Calculated properties

We ran DFT-LDA on lanthanum- and hydrogen-doped tetragonal Hf0.5Zr0.5O2 (space group P42/nmc) with La on 6.25% of the cation sites and H on 3.12% of the anion sites (0 GPa, Hf15Zr15La2O62H2 quasirandom supercell, single configuration) (remark: not checked against measurements) and found that its shortest edge of the pseudocubic cell is 5.043 Å, its middle edge of the pseudocubic cell is 5.071 Å and its longest edge of the pseudocubic cell is 5.123 Å.
We ran PBEsol on rescaled r2SCAN geometries on a freestanding (01-11) thin film (t = 1.17 nm) of Ta2N (tantalum heminitride) in P-3m1 (15 atomic layers, Ta termination top and bottom, bulk-truncated d12(Ta–N) = 0.18 Å) (remark: not checked against measurements) and found that its excess energy over the bulk crystal (0 K) is 0.299 eV/atom and its excess energy per nominal surface area (0 K) is 2.12 J/m².
We ran HSE06 on r2SCAN geometries on rutile GeO2 (P42/mnm) with F on 3.12% of the O sites (2.2×10²¹ cm⁻³) (periodic array of neutral dopants, at the undoped r2SCAN lattice, no spin-orbit coupling) (remark: this method missed its lab check) and found that its calculated change in the band gap on doping (between the host-like band edges) is -0.269 eV.
When a C atom (in C5H5; bonded to H and 2 C; C-C 1.39 to 1.43 Å; one of 2 alike) of reacted NiCp2 (split into C5H5Ni (on N) and C5H5 (on Ti)) on clean TiN(100) (0.86 nm⁻² coverage) is calculated with r2SCAN on r2SCAN+rVV10 geometries (remark: other products may be lower), the Bader charge of C (ground state) is -0.08 e, the Bader charge of C (with the core hole, counting its charge) is -1.26 e and the adsorbate's gain of Bader electrons with the core hole (which overstates the charge transfer) is 0.54.
When the reaction Zr(CH3O)(MeCp)2(CH3)* → Zr(CH3O)(MeCp)(CH3)* + (MeCp)* on Si-terminated ZrSi2(021) (axes c < a < b) is calculated with harmonic transition-state theory on optB88-vdW//rev-vdW-DF2 (remark: the same calculation in rev-vdW-DF2 missed its lab check on barriers; the saddle is mainly another motion than the bond's breaking), the log10 of the forward rate constant in s⁻¹ (200 °C) is -6.6, the log10 of the forward rate constant in s⁻¹ (300 °C) is -3.5, the log10 of the forward rate constant in s⁻¹ (400 °C) is -1.2, the log10 of the backward rate constant in s⁻¹ (300 °C, per site at unit coverages) is -8.9 and the log10 of the reaction probability per collision from the gas (300 °C) is -10.4.
When the reaction of H3O⁺(aq) with the MoO3 model cluster MoO2(OH)-OMoO2OH that hydrolyzes the Mo–O bond (no additional explicit H2O molecules, 1 mol/L etchant, hydrolytic route) is calculated with PBE0-D3(BJ)/SMD//B3LYP-D4 (remark: this method missed its lab check; includes the metal's uptake of water; the metal may hold too few waters; with so few waters the separated reactants lie too high, so the etchant seems too reactive; forms with a further bridge, which can be much lower, were left out), the Gibbs energy of the reactant complex relative to the separated reactants (25 °C) is -7.6 kJ/mol and the Gibbs energy of the product complex relative to the separated reactants (25 °C) is 40.1 kJ/mol.
We ran r2SCAN with half a core hole on an O atom (neighbours Ga at 1.85 Å (which has 4 O), In at 2.15 Å (6 O), In at 2.20 Å (5 O)) in amorphous In-Ga-Zn oxide (In:Ga:Zn = 5:1:3) (defect-free, quenched sample 5, 1 eV broadening, energy scale calibrated to ZnO's measured peak) (remark: not checked against measurements; a learned potential made the glass) and found that its peak cross-section of the O K-edge absorption (1st of 2 peaks) is 0.83 Mb and its peak cross-section of the O K-edge absorption (2nd of 2 peaks) is 1.10 Mb.
When a pair of Al2Te3 monolayers isostructural with α-In2Se3 and stacked as AbBcA (lower, fourfold side down) and BaCcB (upper, fourfold side up) (stacking sequence read from the bottom up, capital letters denote anions) is calculated with HSE06 on r2SCAN+rVV10 geometries (remark: not checked against measurements), the valence band maximum relative to the vacuum above (at 0.30 of the way from Γ to M) is -4.539 eV, the share of the valence band maximum on layer 1 from the bottom is 65 %, the share of the valence band maximum on layer 2 from the bottom is 35 %, the conduction band minimum relative to the vacuum above (at 0.91 of the way from Γ to M) is -3.187 eV, the share of the conduction band minimum on layer 1 from the bottom is 32 % and the share of the conduction band minimum on layer 2 from the bottom is 68 %.
When an Al vacancy near the interface of SiO2 on the polar faces of Al0.25Ga0.75N (0.6 Å into the Al0.25Ga0.75N from interface 1, the metal face, (0001), of Al0.25Ga0.75N against SiO2, at a site bonded to 3 N + 1 O) is calculated with HSE (remark: one site in one model; a metastable level; includes a wider rearrangement of the stack; a broken-symmetry spin state; this method missed its lab check), the transition level above valence band of Al0.25Ga0.75N (+1/0) is 2.09 eV, the transition level below conduction band of Al0.25Ga0.75N (+1/0) is 1.63 eV, the transition level above valence band of amorphous SiO2 (+1/0) is 3.07 eV and the transition level below conduction band of amorphous SiO2 (+1/0) is 4.41 eV.
When a Zn atom (with a share of the trapped electrons; neighbours O at 1.90 and 2.01 Å; nearest metal In at 2.55 Å; 1.17 Å from the defect) at an O vacancy (charge 0; the missing O was bonded to 1 In and 2 Zn; nearest metals Zn at 1.2 Å, In at 1.8 Å, Zn at 2.5 Å, Zn at 3.3 Å and Zn at 3.3 Å) in amorphous In-Ga-Zn-O (In:Ga:Zn = 2:1:3) is calculated with LAK on r2SCAN geometries (remark: such values missed their lab check; a learned potential made the glass), the quadrupole coupling C_Q of ⁶⁷Zn is 45.3 MHz and the field-gradient asymmetry η is 0.57.
When a Ge vacancy with added 2 H near the interface of pseudomorphic Si0.5Ge0.5 on Si(001) (3.5 angstroms inside the Si0.5Ge0.5 from interface 1) is calculated with HSE (remark: one site in one model), the net spin moment (charge state -2) is 0.00 μB.
We ran r²SCAN on a N_O center in anatase titanium(IV) oxide (total magnetic moment 2 μB for q = +3 and 1 μB for q = +2, metastable configuration at q = +3) (remark: one charge is never the lowest (negative U); a lower electronic state was found) and found that its mass-weighted displacement ΔQ between the charge states (+3/+2) is 4.45 amu^½ Å and its largest displacement of an atom between the charge states (+3/+2) is 0.70 Å.
We ran HSE06//r2SCAN+rVV10 on Cl-adsorbed β-Si3N4(0001) (rearranged, initially bare, 2.7 atoms/nm²) (1.50 nm^2 surface supercell) (remark: a rebuilt layer, which a real surface needn't reach) and found that its shift of the vacuum level from the unmodified surface (against the potential deep in the slab) is 0.26 eV.
We ran GGA-PBEsol on monoclinic (P21/c) HfO2 with Sr on 3.12% of the cation sites, compensating vacancies on 1.56% of the O sites and uncompensated vacancies on 3.12% of the O sites (stress-free, one quasi-random Hf31SrO61 cell) (remark: not checked against measurements) and found that its shortest edge of the pseudocubic cell is 5.096 Å, its middle edge of the pseudocubic cell is 5.186 Å and its longest edge of the pseudocubic cell is 5.263 Å.
We ran r2SCAN on HSE06 geometries on N_Si-Se_Si in elemental silicon-I (charge 0, spin 1/2, about C3v symmetry, nucleus: Se with 3 Si at 2.42 to 2.43 Å, part of the defect, 2.42 Å from the atom with the most spin) (remark: the cell is far too small for this state; sensitive to the k-mesh) and found that its net spin on the atom (in its Voronoi cell) is 0.022 electrons.
When a 6-layer WSe2 slab with layer registry AbA BcB CaC AbA CaC BcB, anions in capitals (stacking sequence read from the bottom up, capital letters denote anions) is calculated with r2SCAN+rVV10, the lattice constant (fixed at the lone layer's) is 3.303 Å, the electrostatic potential step (vacuum above minus below) is -49.2 mV and the out-of-plane 2D polarization (positive upward) is -0.436 pC/m.
When α-In2Se3-type In2Se2Te QL, atomic order Se-In-Te-In-Se (bottom first) (in a form with sixfold metals and the middle anion centred (AbCaB), on its own relaxed lattice) is calculated with GGA-PBEsol (remark: not checked against measurements; rough, as the gap is nearly or fully closed; the gap closes away from the polar form, so it's sensitive to the k-mesh), the energy relative to the polar form is -85.65 meV per 5-atom cell.
When the 8-formula-unit KTaO3 perovskite supercell with 1 Na substituted for K (stress-free, space group Pm-3m, pseudocubic axes a ≤ b ≤ c) is calculated with GGA-PBEsol (remark: the same calculation in r2SCAN+rVV10 missed its lab check; the soft mode is very sensitive to the pseudopotentials), the soft-mode frequency along a is 66 cm-1, the soft-mode frequency along b is 66 cm-1, the soft-mode frequency along c is 66 cm-1, the soft-mode share of the ionic permittivity along a is 0.91, the soft-mode share of the ionic permittivity along b is 0.91 and the soft-mode share of the ionic permittivity along c is 0.91.
We ran PBEsol on r2SCAN geometries on dissolved Re in TaN in P-62m (rich limits set by the pure elements or spontaneous vacancies, ignoring other compounds) (remark: not checked against measurements; may not be converged with the cell's size; this route is in doubt) and found that its equilibrium activation energy of diffusion as an interstitial, from its most stable site (Ta-rich) is 8.35 eV and its equilibrium activation energy of diffusion as an interstitial, from its most stable site (N-rich) is 11.03 eV.
When Rh in place of one Cu atom 4.1 Å below the Cu(111) surface is calculated with RPBE on rescaled rev-vdW-DF2 geometries (remark: the same calculation in rev-vdW-DF2 missed its lab check on pure metals), the substitution energy (Rh taken from solid Rh, Cu returned to solid Cu) is -0.11 eV.
We ran HSE on La_Zr-W_Hf in HfZrO4 (hafnium zirconate) in Pc (polar orthorhombic phase, Hf and Zr in alternate (001) planes, charge 0, spin 1/2, about C1 symmetry, nucleus: La with 8 O at 2.29 to 2.89 Å, part of the defect, 3.74 Å from the atom with the most spin) (remark: hardly checked against measurements for such a metal; the isotropic part lacks core polarization) and found that its isotropic ¹³⁹La hyperfine coupling a is -0.59 MHz and its axial ¹³⁹La hyperfine coupling b (A∥ = a + 2b) is 0.48 MHz.
When the band of the O-H stretch of OH bonded to Ga (one mode per cell) at the reacting site before the step O-H* + O-Si(SiCl3)Cl2* → (O)2Si(SiCl3)Cl* + HCl (earlier: Si2Cl6 binds at O-H and loses Cl as HCl; SiCl3 = trichlorosilyl) on amorphous InGaZnO4 with 6.9 OH per nm² (1.2 nm² cell) is calculated with r2SCAN+rVV10 (remark: such values missed their lab check in r2SCAN+rVV10; one small patch, and a learned potential made the glass), the harmonic wavenumber is 3793 cm-1, the anharmonic wavenumber (Morse estimate) is 3607 cm-1 and the harmonic wavenumber with D in place of H is 2762 cm-1.
We ran r2SCAN-D4//ωB97X-D3(BJ) on the initial complex of NiCl2 with SiH(CH3)3 on the gas-phase ligand-exchange pathway to NiHCl + SiCl(CH3)3 (triplet state) (remark: not checked against measurements) and found that its enthalpy at 298 K relative to the separated reactants is -65.4 kJ/mol.
We ran RPBE//rev-vdW-DF2 on the reaction Cu(hfac)(vtms)* → Cu(hfac)* + vtms* on Al/Cu-terminated θ-CuAl2(101) (hfac: hexafluoroacetylacetonate, vtms: vinyltrimethylsilane, SiC5H12) and found that its activation barrier from the adsorbed reactant is 0.20 eV and its energy of the transition state relative to the gas-phase reactant is -0.01 eV.
When Ti_Si-V_Si in 4H-carborundum (hexagonal and quasi-cubic Si sites, net spin 2 μB at charge 0 and 3 μB at charge -1, metastable configuration at charge 0) is calculated with r²SCAN (remark: the same atoms are lower as another defect; may be a broken-symmetry spin state; the spin is unsure; the pair isn't bound at some charges; such barriers missed their lab check, and real ones can be far lower), the classical capture barrier from the configuration-coordinate curves (hole capture at charge -1) is 0.21 eV and the Marcus capture barrier (hole capture at charge -1) is 0.20 eV.
We ran B3LYP-D4/C-PCM on the fourth transition state in the aqueous cleavage of the Si-N bond of SiF3-NHSiF3 (a cluster model of silicon nitride) by water (3 further explicit waters, in pure water, associative path; at this point: Si-N breaks) and found that its Si-N distance (bond to the leaving group) is 2.371 Å and its magnitude of the imaginary frequency is 112 cm-1.
When a Zr_Ga center in zinc blende gallium monophosphide in F-43m (charge +1, atom: P with 4 Ga at 2.36 to 2.37 Å, 4.5 Å from the defect) is calculated with r2SCAN ΔSCF (remark: such values missed their lab check, which had only other elements; one k-point can split like atoms by about 0.3 eV), the core-level P 2p binding-energy shift (relative to the perfect crystal) is 0.28 eV, the initial-state part of the P 2p shift (relative to the perfect crystal) is 0.29 eV and the final-state (screening) part of the P 2p shift (relative to the perfect crystal) is -0.01 eV.
We ran RPBE on r2SCAN geometries on W-site Ti in amorphous Ru46W28N26 (mean value over the sites sampled) (remark: not checked against measurements; a learned potential made the glass; only 2 sites gave a value) and found that its substitution energy (against bulk Ti and bulk W) is -1.85 eV.
We ran ωB97M-V/SMD//B3LYP-D4 on the first transition state in the aqueous cleavage of the Ge-Ge bond of Ge(OH)2F-GeH3 (a cluster model of germanium) by OH⁻ (3 further explicit waters, etchant at 1 mol/L, associative path; at this point: Ge-O forms and 2 H transfers) and found that its Ge-Ge Wiberg bond order (bond to the leaving group) is 0.90, its intrinsic atomic orbital charge on the central Ge is 1.37 e, its intrinsic atomic orbital charge on the leaving Ge is 0.26 e and its Ge-O Wiberg bond order (forming bond) is 0.28.
When an O atom (bonded to 3 In at 2.05 to 2.14 Å) in In-Ga-O in the amorphous phase (In:Ga at. ratio 2:1) (quenched, defect-free, sample ID 7) is calculated with r2SCAN with semicore states (remark: such values missed their lab check; a learned potential made the glass), the quadrupole coupling C_Q of ¹⁷O is 4.77 MHz.
We ran binary-encounter-Bethe (BEB) theory on G0W0 levels//ωB97X-D3(BJ) on gaseous Al(SiMe3)Cl (name: chloro(trimethylsilyl)aluminium) (remark: not checked against measurements) and found that its total electron-impact ionization cross section at 50 eV is 20.2 Å², its total electron-impact ionization cross section at 70 eV is 20.5 Å², its total electron-impact ionization cross section at 100 eV is 19.3 Å², its total electron-impact ionization cross section at 200 eV is 14.5 Å², its total electron-impact ionization cross section at 500 eV is 8.16 Å² and its total electron-impact ionization cross section at 1000 eV is 4.86 Å².
We ran PBEsol ΔSCF on r2SCAN geometries on V_S-V_S in zinc blende ZnS in F-43m (charge 0, atom: S with 4 Zn at 2.27 to 2.37 Å, 3.8 Å from the defect) (remark: such values missed their lab check, which had only other elements) and found that its core-level S 2p binding-energy shift (relative to the perfect crystal) is 0.19 eV.